Simulation summary

Ti$_2$GeN [P6$_3$/mmc], W substitutional on Ti (W$_{Ti}$), 1 in 16
functional: r²SCAN
lattice parameter a: 3.040 Å
cell parameter along the c axis: 12.76 Å
mean distance between the dopant and its 3 nearest neighbours: 2.154 Å
atomic volume change ΔΩ/Ω$_0$: 0.156 %

Cd$_2$GeAs$_4$ [Pnma], Pb substitutional on As (Pb$_{As}$) (3-fold site), 1 in 16
functional: r²SCAN
lattice parameter a: 7.247 Å
lattice constant b: 7.564 Å
cell parameter along the c axis: 12.81 Å
mean distance between the dopant and its 3 nearest neighbours: 2.730 Å
atomic volume change ΔΩ/Ω$_0$: 1.129 %

Au3Sb2 [P-3m1], (11-20) surface, 9.9 Å film
functional: r²SCAN
remark: doubtful: it includes the strain energy of another functional's geometry
surface energy: 0.54 J/m^2

Mn$_8$Si [I4/mmm]
functional: SevenNet-l3i5 (machine-learned potential)
shear modulus (VRH average): 70.35 GPa
polycrystalline Young's modulus (Hill): 189.2 GPa
C11: 344.5 GPa
C12: 82.87 GPa
C13: 185.9 GPa
C33: 230.8 GPa